First-principles data

compound & symmetry & theory & remark & result & measured \\
\hline
ZrAuIn & P6$_3$/mmc & DFT-LDA & - & density of states within about 0.2 eV of the Fermi energy 0.376 states/eV per atom & - \\
Y$_3$Ir$_2$CuAl$_3$ & P-62m & DFT-LDA & - & density of states within about 0.2 eV of the Fermi energy 0.527 states/eV per atom & - \\
Ag$_2$NaIrH$_6$ & Fm-3m & HSE06 hybrid DFT & - & calculated energy gap 3.96 eV & - \\
In$_2$S$_3$ & Fddd & HSE06 hybrid DFT & - & calculated energy gap 1.87 eV & In2S3 (β, I41/amd): band gap = 2.1 eV (indirect) \\
HfNb$_2$WP$_4$ & Pmm2 & optB86b-vdW & - & density of states within about 0.2 eV of the Fermi energy 0.349 states/eV per atom & - \\
LaGe2NbO8 & I-4 & PET-MAD-S 1.6+D3(BJ) (machine-learned potential) & - & atomic volume 11.3 A^3/atom & - \\
TiMo$_2$Al$_2$ & P4/mbm & SCAN & - & atomic volume 15.4 A^3/atom & - \\
Ti$_2$MoGe$_2$ & C2/m & PET-MAD-S 1.6 (machine-learned potential) & doubtful: the cell is unstable against strain in DFT & bulk elastic modulus 132 GPa & - \\